DFT results

With r2SCAN+SOC, we obtain for holes in ferroelectric strontium bismuth tantalum oxide a Seebeck coefficient at 300 K (doping 1e+18 per cm³) of 746 μV/K, a Seebeck coefficient at 300 K (doping 1e+19 per cm³) of 548 μV/K, a Seebeck coefficient at 300 K (doping 1e+20 per cm³) of 351 μV/K and a Seebeck coefficient at 300 K (doping 1e+21 per cm³) of 165 μV/K. With HSE06+SOC, we obtain for holes in tetragonal SiS2 (I-42d) a Seebeck coefficient at 300 K (doping 1e+18 per cm³) of 635 μV/K, a Seebeck coefficient at 300 K (doping 1e+19 per cm³) of 438 μV/K, a Seebeck coefficient at 300 K (doping 1e+20 per cm³) of 248 μV/K and a Seebeck coefficient at 300 K (doping 1e+21 per cm³) of 103 μV/K. Calculations on conduction electrons in rhombohedral potassium metaborate (KBO₂) (R3̄c) with HSE06+SOC yield a Seebeck coefficient at 300 K (doping 1e+18 per cm³) of -424 μV/K, a Seebeck coefficient at 300 K (doping 1e+19 per cm³) of -231 μV/K and a Seebeck coefficient at 300 K (doping 1e+20 per cm³) of -79 μV/K. Calculations on holes in trigonal PbBAsO₅ (P3₁) with r2SCAN+SOC yield a Seebeck coefficient at 300 K (doping 1e+18 per cm³) of 683 μV/K, a Seebeck coefficient at 300 K (doping 1e+19 per cm³) of 485 μV/K, a Seebeck coefficient at 300 K (doping 1e+20 per cm³) of 286 μV/K and a Seebeck coefficient at 300 K (doping 1e+21 per cm³) of 89 μV/K. Calculations on holes in rhombohedral YAuO₂ (R3̄m) with r2SCAN+SOC yield a Seebeck coefficient at 300 K (doping 1e+18 per cm³) of 697 μV/K, a Seebeck coefficient at 300 K (doping 1e+19 per cm³) of 499 μV/K, a Seebeck coefficient at 300 K (doping 1e+20 per cm³) of 306 μV/K and a Seebeck coefficient at 300 K (doping 1e+21 per cm³) of 147 μV/K. Calculations on conduction electrons in triclinic ordered GeSe₀.₂₅S₀.₇₅ (P1̄) with HSE06+SOC yield a Seebeck coefficient at 300 K (doping 1e+18 per cm³) of -575 μV/K, a Seebeck coefficient at 300 K (doping 1e+19 per cm³) of -378 μV/K, a Seebeck coefficient at 300 K (doping 1e+20 per cm³) of -193 μV/K and a Seebeck coefficient at 300 K (doping 1e+21 per cm³) of -49 μV/K. With HSE06+SOC, we obtain for holes in monoclinic ZnGa₂Se₂S₂ (C2) a Seebeck coefficient at 300 K (doping 1e+18 per cm³) of 480 μV/K, a Seebeck coefficient at 300 K (doping 1e+19 per cm³) of 288 μV/K, a Seebeck coefficient at 300 K (doping 1e+20 per cm³) of 136 μV/K and a Seebeck coefficient at 300 K (doping 1e+21 per cm³) of 73 μV/K. Calculations on holes in monoclinic chromium diphosphide (CrP₂) (C2/m) with HSE06+SOC yield a Seebeck coefficient at 300 K (doping 1e+18 per cm³) of 16 μV/K, a Seebeck coefficient at 300 K (doping 1e+19 per cm³) of 16 μV/K, a Seebeck coefficient at 300 K (doping 1e+20 per cm³) of 16 μV/K and a Seebeck coefficient at 300 K (doping 1e+21 per cm³) of 13 μV/K. Calculations on holes in hexagonal CaGa₂As₂ (P6₃/mmc) with r2SCAN+SOC (remark: The undoped crystal's own electrons and holes change the coefficient by 10 μV/K or more up to 10¹⁸ per cm³ at 600 K and up to 10¹⁹ at 900 K, and the second set's often at heavier doping and lower temperature too. Those values hang on the gap, and on giving electrons and holes the same relaxation time. r2SCAN usually makes a gap too narrow. HSE06 gives these bands a gap of 0.47 eV) yield a Seebeck coefficient at 300 K (doping 1e+18 per cm³) of 268 μV/K, a Seebeck coefficient at 300 K (doping 1e+19 per cm³) of 108 μV/K and a Seebeck coefficient at 300 K (doping 1e+20 per cm³) of 34 μV/K. With r2SCAN+SOC, we obtain for electrons in wolframite InTaO4 (P2/c) a Seebeck coefficient at 300 K (doping 1e+18 per cm³) of -582 μV/K, a Seebeck coefficient at 300 K (doping 1e+19 per cm³) of -385 μV/K, a Seebeck coefficient at 300 K (doping 1e+20 per cm³) of -196 μV/K and a Seebeck coefficient at 300 K (doping 1e+21 per cm³) of -71 μV/K. With r2SCAN+SOC, we obtain for holes in tetragonal Ag₂MgGeTe₄ (I4̄2m) (remark: The undoped crystal's own electrons and holes change the coefficient by 10 μV/K or more up to 10¹⁸ per cm³ at 300 K, up to 10¹⁹ at 600 K and up to 10²⁰ at 900 K, and the second set's often at heavier doping and lower temperature too. Those values, of which some even have their sign reversed, hang on the gap, and on giving electrons and holes the same relaxation time. r2SCAN usually makes a gap too narrow. HSE06 gives these bands a gap of 0.60 eV) a Seebeck coefficient at 300 K (doping 1e+18 per cm³) of 372 μV/K, a Seebeck coefficient at 300 K (doping 1e+19 per cm³) of 219 μV/K, a Seebeck coefficient at 300 K (doping 1e+20 per cm³) of 107 μV/K and a Seebeck coefficient at 300 K (doping 1e+21 per cm³) of 42 μV/K. With HSE06+SOC, we obtain for conduction electrons in triclinic AgCN₄H₄ (P1̄) a Seebeck coefficient at 300 K (doping 1e+18 per cm³) of -590 μV/K, a Seebeck coefficient at 300 K (doping 1e+19 per cm³) of -393 μV/K, a Seebeck coefficient at 300 K (doping 1e+20 per cm³) of -208 μV/K and a Seebeck coefficient at 300 K (doping 1e+21 per cm³) of -92 μV/K. With HSE06+SOC, we obtain for holes in rhombohedral ordered Mg₀.₅Hg₀.₅Se (R3m) a Seebeck coefficient at 300 K (doping 1e+18 per cm³) of 437 μV/K, a Seebeck coefficient at 300 K (doping 1e+19 per cm³) of 250 μV/K, a Seebeck coefficient at 300 K (doping 1e+20 per cm³) of 118 μV/K and a Seebeck coefficient at 300 K (doping 1e+21 per cm³) of 39 μV/K. Calculations on holes in TeSe2 (R-3m) with r2SCAN+SOC (remark: The undoped crystal's own electrons and holes change the coefficient by 10 μV/K or more up to 10¹⁹ per cm³ at 300 K, up to 10²⁰ at 600 K and up to 10²⁰ at 900 K, and the second set's often at heavier doping and lower temperature too. Those values, of which some even have their sign reversed, hang on the gap, and on giving electrons and holes the same relaxation time. r2SCAN usually makes a gap too narrow. HSE06 gives these bands a gap of 0.21 eV) yield a Seebeck coefficient at 300 K (doping 1e+18 per cm³) of 70 μV/K, a Seebeck coefficient at 300 K (doping 1e+19 per cm³) of 328 μV/K, a Seebeck coefficient at 300 K (doping 1e+20 per cm³) of 217 μV/K and a Seebeck coefficient at 300 K (doping 1e+21 per cm³) of 77 μV/K. Calculations on holes in monoclinic Na₂ZnGe₂S₆ (Cc) with r2SCAN+SOC yield a Seebeck coefficient at 300 K (doping 1e+18 per cm³) of 560 μV/K, a Seebeck coefficient at 300 K (doping 1e+19 per cm³) of 364 μV/K, a Seebeck coefficient at 300 K (doping 1e+20 per cm³) of 183 μV/K and a Seebeck coefficient at 300 K (doping 1e+21 per cm³) of 72 μV/K. With r2SCAN+SOC, we obtain for electrons in AuAsTe (Pca21) (remark: The undoped crystal's own electrons and holes change the coefficient by 10 μV/K or more up to 10¹⁸ per cm³ at 600 K and up to 10¹⁹ at 900 K, and the second set's often at heavier doping and lower temperature too. Those values hang on the gap, and on giving electrons and holes the same relaxation time. r2SCAN usually makes a gap too narrow. HSE06 gives these bands a gap of 0.72 eV) a Seebeck coefficient at 300 K (doping 1e+18 per cm³) of -426 μV/K, a Seebeck coefficient at 300 K (doping 1e+19 per cm³) of -234 μV/K, a Seebeck coefficient at 300 K (doping 1e+20 per cm³) of -82 μV/K and a Seebeck coefficient at 300 K (doping 1e+21 per cm³) of -50 μV/K.